At the r²SCAN level, rhombohedral Li8Se6Th (space group #148) shows a ΔEf of -1.55 eV per atom.

According to r²SCAN+U, triclinic Mn5O24P6W (space group #1) has a mean atoms-in-molecules (AIM) basin volume for Mn of 9.9 Å^3, a mean atoms-in-molecules (AIM) basin volume for W of 8.5 Å^3, a mean atoms-in-molecules (AIM) basin volume for P of 2.9 Å^3 and a mean atoms-in-molecules (AIM) basin volume for O of 15.6 Å^3.

At the r²SCAN+rVV10 level, tetragonal Cd4SSeTe2 (space group #121) shows a ΔE(VB1–VB2) of 0.00 eV.

At the r²SCAN+rVV10 level, triclinic Fe4SeTe3 (space group #1) shows an average Bader charge of Fe of 0.56 e, an average Bader charge of Te of -0.49 e and an average Bader charge of Se of -0.78 e.

At the r²SCAN level, rhombohedral AgF6InNa2 (space group #146) shows a hole effective mass in the ab plane of 38 mₑ and a hole effective mass along c of 10 mₑ.

At the r²SCAN level, orthorhombic Hf3MnN (space group #63) shows a nearest-neighbour bond length d(Hf–N) of 2.25 angstrom and a nearest-neighbour bond length d(Hf–Mn) of 2.80 angstrom.

According to r²SCAN+rVV10, triclinic C13H21NaO4 (space group #1) has a ΔE(VB1–VB2) of 0.01 eV.

According to r²SCAN, tetragonal EuGa3Mg (space group #119) has a Mg quadrupolar coupling constant CQ (absolute value) of 6.78 MHz and a highest-frequency Mg NQR line of 2.03 MHz.

At the r²SCAN+rVV10 level, monoclinic Se9V2 (space group #15) shows an elastic constant C11 of 50.5 GPa, an elastic constant C12 of 10.4 GPa, an elastic constant C13 of 14.6 GPa, an elastic constant C22 of 28.2 GPa, an elastic constant C23 of 9.3 GPa and an elastic constant C33 of 48.8 GPa.

According to r²SCAN, Ac2Fe2Ge2N (space group C2/m) has a nearest-neighbour bond length d(Fe–N) of 1.87 angstrom, a nearest-neighbour bond length d(Fe–Ge) of 2.46 angstrom and a nearest-neighbour bond length d(Ac–N) of 2.80 angstrom.

At the r²SCAN shifted to the HSE06 gap level, CuGa(SO4)2 (space group C2/m) shows a n(0) of 1.65, an ε∞ of 2.72, a refractive index n (λ = 589 nm) of 1.67, a double refraction at long wavelengths of 0.025, an optical anisotropy Δn (589 nm) of 0.027 and an Abbe number of 53.

At the r²SCAN shifted to the HSE06 gap level, tetragonal GaGeS16V8 (space group #115) shows a n(0) of 3.36, an ε∞ of 11.3, a refractive index n (λ = 589 nm) of 3.33, a double refraction at long wavelengths of 0.098, an optical anisotropy Δn (589 nm) of 0.520 and a photon energy hν at the 1 per micron onset of direct absorption of 1.25 eV.

According to r²SCAN, orthorhombic EuGe4LaPt2 (space group #38) has a 5d-projected local density of states at the Fermi level per eV per lanthanum atom of 0.45, a 4f-projected local density of states at the Fermi level per eV per lanthanum atom of 0.089, a 5d-projected local density of states at the Fermi level per eV per europium atom of 0.39, a 4f-projected local density of states at the Fermi level per eV per europium atom of 1.12, a 5d-projected local density of states at the Fermi level per eV per platinum atom of 0.26 and a 4s-projected local density of states at the Fermi level per eV per germanium atom of 0.080.

At the r²SCAN level, BaIrSbO6 (space group P312) shows a bulk modulus divided by modulus of rigidity of 2.52, a longitudinal wave velocity of 4.76 km s⁻¹, a shear wave velocity of 2.42 km s⁻¹, an average acoustic velocity of 2.72 km s⁻¹, a Debye temperature TD of 324 K and a κph,min of 0.86 W/m-K.

At the r²SCAN+rVV10 level, monoclinic Ba2BiPSn (space group #11) shows a Drude plasma frequency of 0.46 eV, an RMS Fermi velocity of 2.53 ×10⁵ m/s, a product of electrical resistivity ρ and carrier mean free path λ of 703 ×10⁻¹⁶ Ω m², a smallest intraband plasma frequency of 0.29 eV, an ωp,max of 0.63 eV and a ρ0λ along the best axis of 417 ×10⁻¹⁶ Ω m².

According to r²SCAN, trigonal Ag2Ge2LaSr (space group #164) has an interband imaginary permittivity ε″ at 3 eV of 7.9 and an interband imaginary permittivity ε″ at 5 eV of 6.9.